Simulation summary

Q: What does r2SCAN+rVV10 give for v_Se⁰ in trigonal AlGe₂Se in P3̄m1 (Se-rich chemical potentials)?
A: The formation energy is 4.23 eV.

Task: estimate the r²SCAN result for v_O⁰ in cubic Ba₂ZnTaO₆ (barium zinc tantalum oxide) in Fm3̄m (O-rich chemical potentials).
Answer: formation energy -0.26 eV

Q: What does r²SCAN give for a neutral Se vacancy in Sc5As4Se in Immm (Se-rich)?
A: The formation energy is 4.40 eV.

Q: What does r²SCAN give for v_N⁰ in rhombohedral Mg₃Sc₁₀N₁₂ (magnesium scandium nitride) in R3 (N-rich chemical potentials)?
A: The formation energy is 2.22 eV.

Task: estimate the r²SCAN result for a neutral O vacancy in TiRu7O16 in Immm (O-rich).
Answer: formation energy 3.55 eV

Q: What does r2SCAN+rVV10 give for v_Mg⁰ in monoclinic Mg₂MnN₂ (magnesium manganese nitride) in C2/m (Mg-rich chemical potentials)?
A: The formation energy is 3.31 eV.

Task: estimate the r2SCAN+rVV10 result for v_Te⁰ in monoclinic Ba₈Si₂Te₇ in P2/c (Te-rich chemical potentials).
Answer: formation energy 4.29 eV

Task: estimate the r²SCAN result for v_S⁰ in tetragonal MgCoS₂ (magnesium cobalt sulfide) in I4̄2d (S-rich chemical potentials).
Answer: formation energy 4.48 eV

Task: estimate the r²SCAN result for a neutral Nb vacancy in LuSn2NbO6 in R3 (Nb-rich).
Answer: formation energy 9.95 eV

Q: What does r²SCAN give for v_Y⁰ in monoclinic LuY₉Co₈Al₆ intermetallic in Pm (Y-rich chemical potentials)?
A: The formation energy is 0.70 eV.

Q: What does r²SCAN give for v_Se⁰ in trigonal La₆MgAl₃AsSe₁₃ in P3 (Se-rich chemical potentials)?
A: The formation energy is 3.62 eV.

Q: What does r²SCAN give for v_O⁰ in orthorhombic Li₂GaAlO₄ (lithium gallium aluminum oxide) in Imma (O-rich chemical potentials)?
A: The formation energy is 5.92 eV.

Q: What does r²SCAN give for v_O⁰ in Pb₂Gd₂O₇ pyrochlore (O-rich chemical potentials)?
A: The formation energy is 2.11 eV.

Task: estimate the r²SCAN result for a neutral N vacancy in Zr4CN3 in R-3m (N-rich).
Answer: formation energy 3.44 eV

Task: estimate the r²SCAN result for v_Nb⁰ in monoclinic Ca₂YNbO₆ (calcium yttrium niobium oxide) in P2₁/c (Nb-rich chemical potentials).
Answer: formation energy 16.82 eV

Task: estimate the r2SCAN+rVV10 result for a neutral S vacancy in Sr5Te2S3 in R-3m (S-rich).
Answer: formation energy 5.38 eV

Task: estimate the r²SCAN result for v_Ni⁰ in orthorhombic W₂NiPt₃ intermetallic in Pmmn (Ni-rich chemical potentials).
Answer: formation energy 2.10 eV

Task: estimate the r²SCAN result for a neutral O vacancy in Ba4La2Cu4Ta2O17 in P4/mmm (O-rich).
Answer: formation energy 0.15 eV

Q: What does r²SCAN give for a neutral O vacancy in La2Zr2O7 in Fd-3m (O-rich)?
A: The formation energy is 6.60 eV.

Task: estimate the r²SCAN result for v_Pt⁰ in monoclinic Pt₁₇Ge₉ (platinum germanide) in Cm (Pt-rich chemical potentials).
Answer: formation energy 0.22 eV

Task: estimate the r²SCAN result for v_Ga⁰ in cubic Sc₂CoGa intermetallic in Fm3̄m (Ga-rich chemical potentials).
Answer: formation energy 2.52 eV

Q: What does r2SCAN+rVV10 give for v_Ag⁰ in tetragonal Ag₂CuAsSe₄ in I4̄ (Ag-rich chemical potentials)?
A: The formation energy is 0.26 eV.

Q: What does r2SCAN+rVV10 give for a neutral Se vacancy in Ca3LaAsSe3 in I-43m (Se-rich)?
A: The formation energy is 4.99 eV.

Task: estimate the r2SCAN+U result for v_Li⁰ in monoclinic LiMg₂NiO₄ (lithium magnesium nickel oxide) in C2/m (Li-rich chemical potentials).
Answer: formation energy 3.81 eV